Relaxed structures from a DFT study of Be on Si's site at the Si core of the Lomer edge dislocation in SiC (F-43m)

They can include metastable forms and reference structures, such as a clean host or a free molecule. Learned potentials proposed many of the starting structures, and made any amorphous part.

The defect in the dipole's cell (BeC280Si279, charge -2), relaxed in r2SCAN:
560
Lattice="15.3561 -15.482 -1.5404 15.3562 15.482 1.5401 0 0 12.3218" pbc="T T T"
Si 15.308 -13.824 -0.002
C 13.909 -12.654 0
C 16.955 -12.73 0
Si 18.828 -9.456 -0.006
Si 15.746 -9.399 -0.001
Si 12.736 -9.318 0
Si 9.728 -9.204 0
C 20.437 -8.37 -0.003
C 14.274 -8.263 0.001
C 17.311 -8.307 0.001
C 8.188 -8.192 0
C 11.269 -8.205 0.001
Si 6.648 -5.151 0
Si 9.722 -5.151 -0.001
Si 12.728 -5.062 -0.001
Si 15.728 -4.988 0
Si 18.82 -4.957 0
Si 21.966 -4.891 -0.001
Si 25.122 -4.888 0
C 8.187 -4.172 -0.002
C 5.174 -4.058 0
C 11.192 -4.048 -0.002
C 14.162 -3.902 0
C 17.215 -3.863 0
C 20.339 -3.796 0
C 26.746 -3.794 0.001
C 23.542 -3.698 0
Si 6.991 -1.002 -0.013
Si 9.31 -0.997 -0.007
Si 4.161 -0.681 0.011
Si 12.186 -0.659 -0.001
Si 1.117 -0.583 0
Si 15.247 -0.579 0
Si 18.354 -0.517 0
Si 28.728 -0.517 0
Si 21.549 -0.368 0
Si 25.535 -0.367 0
C 15.059 -14.91 1.541
Si 14.072 -11.566 1.54
Si 17.121 -11.638 1.538
C 18.756 -10.568 1.54
C 15.66 -10.491 1.541
C 12.675 -10.374 1.541
Si 8.188 -7.176 1.54
Si 11.27 -7.181 1.54
Si 14.284 -7.193 1.54
Si 17.324 -7.198 1.54
Si 20.438 -7.223 1.537
C 6.641 -6.173 1.54
C 9.734 -6.172 1.54
C 12.775 -6.113 1.54
C 15.786 -6.082 1.541
C 18.868 -6.083 1.54
C 21.989 -6.045 1.54
Si 8.182 -3.161 1.536
Si 5.245 -3.01 1.54
Si 11.114 -2.999 1.536
Si 14.035 -2.815 1.54
Si 17.094 -2.76 1.54
Si 20.255 -2.672 1.54
Si 26.83 -2.67 1.541
Si 23.543 -2.544 1.54
C 6.767 -2.05 1.536
C 9.595 -2.031 1.532
C 3.903 -1.778 1.549
C 12.445 -1.751 1.539
C 15.466 -1.67 1.541
C 18.56 -1.614 1.541
C 28.521 -1.615 1.541
C 21.77 -1.483 1.541
C 25.313 -1.483 1.541
Si 6.169 1.388 1.489
Si 10.137 1.443 1.531
Si 3.034 1.585 1.532
Si 13.328 1.601 1.538
Si 16.419 1.662 1.54
Si 19.439 1.757 1.54
Si 27.646 1.756 1.54
Si 22.254 2.084 1.54
Si 24.831 2.084 1.54
C 8.236 2.4 1.529
C 4.753 2.644 1.539
C 11.61 2.658 1.54
C 14.771 2.758 1.541
C 17.819 2.829 1.541
C 20.702 3.047 1.541
C 26.383 3.047 1.54
C 23.543 3.321 1.541
Si 6.631 5.905 1.522
Si 9.774 5.947 1.54
Si 12.912 6.043 1.541
Si 15.989 6.087 1.541
Si 18.997 6.166 1.541
Si 22.004 6.278 1.541
C 8.192 7.099 1.539
C 11.315 7.141 1.548
C 14.426 7.181 1.542
C 17.459 7.219 1.541
C 20.463 7.277 1.541
Si 18.995 10.415 1.541
Si 12.913 10.534 1.542
Si 15.999 10.494 1.541
C 14.513 11.621 1.541
C 17.559 11.571 1.542
Si 15.312 -13.823 3.081
C 13.912 -12.654 3.081
C 16.962 -12.73 3.081
Si 18.827 -9.455 3.081
Si 15.746 -9.399 3.081
Si 12.736 -9.318 3.081
Si 9.729 -9.204 3.081
C 20.434 -8.367 3.081
C 14.274 -8.263 3.081
C 17.312 -8.308 3.081
C 8.188 -8.192 3.081
C 11.269 -8.205 3.081
Si 6.65 -5.153 3.08
Si 9.724 -5.152 3.08
Si 12.73 -5.063 3.08
Si 15.729 -4.988 3.081
Si 18.821 -4.958 3.081
Si 21.965 -4.892 3.081
Si 25.121 -4.888 3.081
C 8.188 -4.171 3.079
C 5.176 -4.06 3.081
C 11.194 -4.049 3.078
C 14.163 -3.903 3.08
C 17.216 -3.863 3.081
C 20.339 -3.796 3.081
C 26.746 -3.794 3.081
C 23.542 -3.698 3.081
Si 7.026 -1.038 3.074
Si 9.329 -1.027 3.077
Si 4.169 -0.686 3.078
Si 12.191 -0.67 3.079
Si 1.122 -0.586 3.079
Si 15.247 -0.581 3.08
Si 18.353 -0.517 3.081
Si 28.731 -0.518 3.08
Si 21.549 -0.368 3.081
Si 25.536 -0.367 3.081
C 5.881 0.371 3.082
C 10.483 0.381 3.08
C 2.787 0.507 3.081
C 13.58 0.516 3.08
C 16.667 0.575 3.081
C 19.761 0.671 3.081
C 27.322 0.671 3.081
C 22.724 1.066 3.081
C 24.361 1.066 3.081
Si 8.198 3.555 3.066
Si 4.904 3.743 3.072
Si 11.473 3.76 3.078
Si 14.611 3.851 3.08
Si 17.659 3.919 3.081
Si 20.61 4.101 3.081
Si 26.478 4.1 3.081
Si 23.544 4.288 3.081
C 6.599 4.763 3.076
C 9.79 4.784 3.081
C 12.979 4.923 3.081
C 16.072 4.993 3.081
C 19.056 5.108 3.081
C 22.015 5.27 3.081
C 25.073 5.27 3.081
Si 8.188 8.258 3.079
Si 11.303 8.278 3.083
Si 14.409 8.291 3.082
Si 17.446 8.289 3.081
Si 20.46 8.301 3.081
C 9.743 9.441 3.081
C 12.868 9.41 3.083
C 15.944 9.399 3.082
C 18.953 9.364 3.081
Si 14.634 12.724 3.081
Si 17.683 12.655 3.085
C 16.255 13.806 3.081
C 15.06 -14.91 4.621
Si 14.072 -11.566 4.622
Si 17.121 -11.638 4.623
C 18.756 -10.568 4.621
C 15.66 -10.491 4.621
C 12.675 -10.374 4.621
Si 8.188 -7.177 4.621
Si 11.271 -7.181 4.621
Si 14.284 -7.193 4.621
Si 17.324 -7.198 4.622
Si 20.438 -7.223 4.624
C 6.643 -6.173 4.621
C 9.735 -6.171 4.621
C 12.775 -6.113 4.621
C 15.786 -6.082 4.621
C 18.869 -6.083 4.622
C 21.989 -6.045 4.621
Si 8.185 -3.166 4.621
Si 5.248 -3.014 4.621
Si 11.119 -3.005 4.621
Si 14.036 -2.817 4.621
Si 17.094 -2.761 4.621
Si 20.255 -2.673 4.621
Si 26.831 -2.67 4.621
Si 23.543 -2.544 4.621
C 6.768 -2.048 4.621
C 9.6 -2.039 4.621
C 3.92 -1.765 4.621
C 12.446 -1.754 4.621
C 15.465 -1.67 4.621
C 18.559 -1.614 4.621
C 28.524 -1.614 4.621
C 21.77 -1.483 4.621
C 25.314 -1.483 4.621
Si 6.222 1.421 4.621
Si 10.139 1.436 4.621
Si 3.044 1.59 4.621
Si 13.326 1.599 4.621
Si 16.417 1.662 4.621
Si 19.438 1.757 4.621
Si 27.648 1.757 4.621
Si 22.254 2.084 4.621
Si 24.832 2.084 4.621
C 8.201 2.403 4.621
C 4.771 2.648 4.621
C 11.603 2.656 4.621
C 14.767 2.757 4.621
C 17.817 2.829 4.621
C 20.702 3.047 4.621
C 26.384 3.047 4.621
C 23.543 3.321 4.621
Si 6.625 5.92 4.621
Si 9.759 5.935 4.621
Si 12.907 6.039 4.621
Si 15.986 6.086 4.621
Si 18.996 6.165 4.621
Si 22.004 6.278 4.621
C 8.189 7.099 4.621
C 11.305 7.13 4.621
C 14.421 7.178 4.621
C 17.457 7.218 4.621
C 20.463 7.276 4.621
Si 18.996 10.413 4.621
Si 12.914 10.535 4.621
Si 15.998 10.492 4.622
C 14.514 11.622 4.622
C 17.559 11.568 4.624
Si 15.308 -13.824 6.164
C 13.909 -12.654 6.161
C 16.955 -12.73 6.162
Si 18.828 -9.456 6.167
Si 15.746 -9.398 6.162
Si 12.736 -9.318 6.161
Si 9.728 -9.204 6.161
C 20.437 -8.37 6.165
C 14.273 -8.263 6.161
C 17.311 -8.307 6.16
C 8.188 -8.192 6.161
C 11.269 -8.205 6.161
Si 6.65 -5.153 6.162
Si 9.724 -5.152 6.162
Si 12.73 -5.063 6.163
Si 15.729 -4.989 6.162
Si 18.821 -4.957 6.162
Si 21.966 -4.892 6.162
Si 25.122 -4.888 6.161
C 8.188 -4.171 6.163
C 5.176 -4.06 6.16
C 11.194 -4.049 6.164
C 14.163 -3.903 6.162
C 17.215 -3.863 6.161
C 20.339 -3.796 6.161
C 26.746 -3.794 6.161
C 23.543 -3.698 6.161
Si 7.026 -1.038 6.168
Si 9.329 -1.027 6.165
Si 4.169 -0.686 6.164
Si 12.191 -0.67 6.163
Si 1.122 -0.586 6.163
Si 15.247 -0.581 6.162
Si 18.353 -0.517 6.161
Si 28.731 -0.518 6.162
Si 21.549 -0.368 6.161
Si 25.536 -0.367 6.161
C 5.881 0.371 6.16
C 10.483 0.381 6.162
C 2.787 0.507 6.161
C 13.58 0.516 6.162
C 16.667 0.575 6.161
C 19.761 0.671 6.161
C 27.322 0.671 6.161
C 22.724 1.066 6.161
C 24.361 1.066 6.161
Si 8.198 3.555 6.176
Si 4.904 3.743 6.17
Si 11.472 3.76 6.164
Si 14.611 3.851 6.162
Si 17.659 3.919 6.161
Si 20.61 4.101 6.161
Si 26.478 4.1 6.161
Si 23.544 4.287 6.161
C 6.599 4.763 6.166
C 9.79 4.784 6.161
C 12.979 4.923 6.161
C 16.072 4.993 6.161
C 19.057 5.109 6.161
C 22.015 5.27 6.161
C 25.073 5.27 6.161
Si 8.188 8.257 6.164
Si 11.303 8.278 6.159
Si 14.409 8.289 6.16
Si 17.446 8.288 6.161
Si 20.461 8.3 6.161
C 9.743 9.441 6.161
C 12.868 9.41 6.159
C 15.943 9.397 6.161
C 18.954 9.363 6.161
Si 14.635 12.723 6.161
Si 17.687 12.657 6.161
C 16.261 13.808 6.161
C 15.048 -14.913 7.701
Si 14.069 -11.566 7.703
Si 17.118 -11.639 7.707
C 18.755 -10.566 7.699
C 15.657 -10.49 7.701
C 12.673 -10.374 7.701
Si 8.188 -7.176 7.702
Si 11.27 -7.181 7.702
Si 14.284 -7.193 7.702
Si 17.324 -7.199 7.702
Si 20.438 -7.223 7.704
C 6.642 -6.172 7.702
C 9.734 -6.171 7.702
C 12.775 -6.113 7.702
C 15.786 -6.082 7.702
C 18.868 -6.082 7.702
C 21.99 -6.045 7.702
Si 8.182 -3.161 7.706
Si 5.245 -3.01 7.702
Si 11.114 -2.999 7.706
Si 14.035 -2.815 7.702
Si 17.094 -2.76 7.702
Si 20.255 -2.672 7.702
Si 26.831 -2.67 7.701
Si 23.543 -2.544 7.701
C 6.767 -2.05 7.705
C 9.595 -2.031 7.711
C 3.903 -1.778 7.693
C 12.445 -1.751 7.703
C 15.466 -1.67 7.702
C 18.56 -1.614 7.701
C 28.521 -1.615 7.701
C 21.77 -1.483 7.701
C 25.313 -1.483 7.701
Si 10.137 1.443 7.711
Si 3.034 1.585 7.711
Si 13.328 1.601 7.705
Si 16.419 1.662 7.702
Si 19.439 1.757 7.702
Si 27.646 1.756 7.702
Si 22.254 2.084 7.701
Si 24.832 2.084 7.702
C 8.236 2.4 7.714
C 4.753 2.644 7.703
C 11.61 2.658 7.703
C 14.771 2.758 7.702
C 17.819 2.829 7.701
C 20.702 3.048 7.701
C 26.383 3.047 7.701
C 23.543 3.321 7.701
Si 6.63 5.905 7.72
Si 9.774 5.947 7.702
Si 12.912 6.042 7.701
Si 15.989 6.087 7.701
Si 18.997 6.166 7.701
Si 22.004 6.278 7.701
C 8.192 7.099 7.703
C 11.315 7.14 7.694
C 14.426 7.18 7.7
C 17.459 7.219 7.701
C 20.464 7.277 7.701
Si 18.996 10.413 7.701
Si 12.913 10.533 7.7
Si 15.998 10.491 7.7
C 14.514 11.62 7.701
C 17.559 11.568 7.698
Si 6.169 1.388 7.753
Si 15.299 -13.822 9.242
C 13.898 -12.655 9.242
C 16.925 -12.735 9.242
Si 18.828 -9.46 9.242
Si 15.745 -9.399 9.242
Si 12.735 -9.318 9.242
Si 9.728 -9.204 9.242
C 20.436 -8.368 9.242
C 14.273 -8.263 9.242
C 17.311 -8.308 9.242
C 8.188 -8.192 9.242
C 11.269 -8.205 9.242
Si 6.648 -5.152 9.243
Si 9.722 -5.151 9.243
Si 12.728 -5.062 9.243
Si 15.728 -4.988 9.242
Si 18.82 -4.957 9.242
Si 21.966 -4.892 9.242
Si 25.122 -4.888 9.242
C 8.187 -4.172 9.244
C 5.174 -4.058 9.242
C 11.192 -4.048 9.244
C 14.162 -3.902 9.242
C 17.215 -3.862 9.242
C 20.339 -3.796 9.242
C 26.746 -3.794 9.242
C 23.543 -3.698 9.242
Si 9.31 -0.997 9.25
Si 4.161 -0.681 9.231
Si 12.186 -0.659 9.243
Si 1.117 -0.583 9.242
Si 15.247 -0.579 9.242
Si 18.354 -0.517 9.242
Si 28.728 -0.517 9.242
Si 21.549 -0.368 9.242
Si 25.535 -0.367 9.242
C 5.783 0.326 9.227
C 10.496 0.388 9.247
C 2.759 0.499 9.242
C 13.588 0.516 9.243
C 16.67 0.575 9.242
C 19.763 0.671 9.242
C 27.317 0.67 9.241
C 22.723 1.067 9.242
C 24.36 1.066 9.242
Si 11.493 3.767 9.247
Si 14.621 3.852 9.243
Si 17.664 3.919 9.242
Si 20.612 4.101 9.242
Si 26.476 4.1 9.242
Si 23.544 4.288 9.242
C 9.825 4.816 9.226
C 12.996 4.93 9.24
C 16.079 4.995 9.241
C 19.059 5.109 9.242
C 22.015 5.271 9.242
C 25.073 5.27 9.242
Si 8.191 8.257 9.244
Si 11.305 8.277 9.241
Si 14.411 8.29 9.241
Si 17.447 8.289 9.241
Si 20.461 8.301 9.242
C 9.745 9.442 9.242
C 12.869 9.41 9.241
C 15.945 9.399 9.241
C 18.954 9.364 9.241
Si 14.633 12.723 9.241
Si 17.683 12.655 9.238
C 16.254 13.806 9.241
Si 6.991 -1.002 9.255
Si 8.271 3.534 9.284
Si 4.895 3.703 9.279
C 6.612 4.739 9.257
C 15.048 -14.913 10.782
Si 14.069 -11.566 10.781
Si 17.118 -11.639 10.777
C 18.755 -10.567 10.785
C 15.657 -10.49 10.782
C 12.673 -10.374 10.782
Si 8.187 -7.176 10.782
Si 11.27 -7.181 10.782
Si 14.284 -7.193 10.782
Si 17.324 -7.199 10.781
Si 20.438 -7.223 10.779
C 6.641 -6.173 10.782
C 9.734 -6.172 10.782
C 12.775 -6.113 10.782
C 15.786 -6.082 10.782
C 18.868 -6.082 10.782
C 21.99 -6.045 10.781
Si 8.179 -3.156 10.782
Si 5.241 -3.005 10.782
Si 11.111 -2.994 10.782
Si 14.032 -2.813 10.782
Si 17.093 -2.759 10.782
Si 20.255 -2.672 10.782
Si 26.83 -2.67 10.782
Si 23.543 -2.544 10.782
C 6.763 -2.048 10.782
C 9.59 -2.027 10.782
C 3.905 -1.769 10.782
C 12.444 -1.749 10.782
C 15.465 -1.669 10.782
C 18.559 -1.614 10.782
C 28.52 -1.615 10.782
C 21.77 -1.483 10.782
C 25.312 -1.483 10.782
Be 5.786 1.24 10.782
Si 10.165 1.504 10.782
Si 3.026 1.604 10.782
Si 13.347 1.611 10.782
Si 16.427 1.664 10.782
Si 19.442 1.758 10.782
Si 27.641 1.757 10.782
Si 22.254 2.084 10.782
Si 24.83 2.084 10.782
C 8.54 2.488 10.782
C 4.668 2.626 10.782
C 11.678 2.657 10.782
C 14.793 2.758 10.782
C 17.827 2.829 10.782
C 20.704 3.048 10.782
C 26.38 3.048 10.782
C 23.542 3.321 10.782
Si 6.633 5.904 10.782
Si 9.777 5.942 10.782
Si 12.916 6.043 10.782
Si 15.991 6.087 10.782
Si 18.998 6.166 10.782
Si 22.004 6.278 10.782
C 8.195 7.1 10.782
C 11.317 7.139 10.782
C 14.428 7.182 10.782
C 17.46 7.22 10.782
C 20.464 7.277 10.782
Si 18.995 10.415 10.782
Si 12.914 10.533 10.782
Si 15.999 10.494 10.782
C 14.513 11.621 10.782
C 17.559 11.571 10.781
C 5.783 0.326 12.337
C 10.496 0.388 12.317
C 2.759 0.499 12.322
C 13.588 0.516 12.321
C 16.67 0.575 12.322
C 19.763 0.671 12.322
C 27.317 0.67 12.322
C 22.723 1.066 12.322
C 24.36 1.066 12.322
Si 8.271 3.534 12.281
Si 4.895 3.703 12.285
Si 11.493 3.767 12.317
Si 14.621 3.852 12.321
Si 17.664 3.919 12.322
Si 20.612 4.101 12.322
Si 26.476 4.1 12.322
Si 23.544 4.288 12.322
C 6.612 4.739 12.307
C 9.825 4.817 12.338
C 12.996 4.93 12.325
C 16.079 4.995 12.323
C 19.059 5.109 12.322
C 22.015 5.271 12.322
C 25.072 5.27 12.322
Si 8.191 8.257 12.32
Si 11.305 8.278 12.323
Si 14.411 8.291 12.323
Si 17.447 8.289 12.322
Si 20.46 8.301 12.322
C 9.745 9.442 12.322
C 12.869 9.41 12.323
C 15.945 9.4 12.323
C 18.954 9.365 12.322
Si 14.633 12.724 12.322
Si 17.685 12.662 12.322
C 16.252 13.806 12.322
